At the r2SCAN level, HgZr₂N (Cmcm) shows an energy of formation of -1.15 eV per atom.
At the r2SCAN level, Rb2AuH (R-3m) shows an energy of formation of -0.24 eV per atom.
According to HSE06, In₂La₂TeSe₃ (Pm) has an energy of formation of -1.48 eV per atom.
At the HSE06 level, Mo₂WNb (P4/mmm) shows an energy of formation of -0.11 eV per atom.
At the rSCAN level, VSi2 (Fddd) (remark: doubtful: it includes the strain energy of another functional's geometry) shows an energy of formation of -0.42 eV per atom. As measured, VSi2 (P6222) has a formation enthalpy of -30 kcal/mol (298 K).
At the PET-MAD-S 1.6 (machine-learned potential) level, Ga₂SeS (Pmn2₁) shows an energy of formation of -0.64 eV per atom.
According to PET-OMat-S (machine-learned potential), CdLiPS₄ (I-4) has an energy of formation of -0.64 eV per atom.
At the PBEsol level, Zn₄YSr (Immm) shows an energy of formation of -0.27 eV per atom.
At the MS2 level, rock-salt gallium phosphide (Fm-3m) shows an energy of formation of 0.01 eV per atom. When GaP (cubic, F-43m) is measured, the formation enthalpy is -102.5 kJ/mol (298 K).
At the BEEF-vdW level, Ca4BiTe2Br (I4/mmm) shows an energy of formation of -1.52 eV per atom.
According to MS-PBEl, TiNbC2 (Pmm2) has an energy of formation of -0.13 eV per atom.
At the TM level, half-Heusler PtScSb (F-43m) shows an energy of formation of -1.13 eV per atom.
At the r2SCAN level, defect chalcopyrite cadmium thiogallate (I-4) shows an energy of formation of -0.87 eV per atom.
At the HSE06+D3(BJ) level, Td-tungsten diselenide (Pmn2₁) (remark: doubtful: it includes the strain energy of another functional's geometry) shows an energy of formation of -0.49 eV per atom. In experiments on WSe2 (P63/mmc), the formation enthalpy is -185.5 kJ/mol, or -0.6409 eV/atom (powder, 298.15 K, fluorine combustion calorimetry).
At the HSE06 level, Al₄CdZnO₈ (C2/m) shows an energy of formation of -2.47 eV per atom.
At the PBEsol level, Rb₂CsI₃ (P-3m1) shows an energy of formation of -1.66 eV per atom.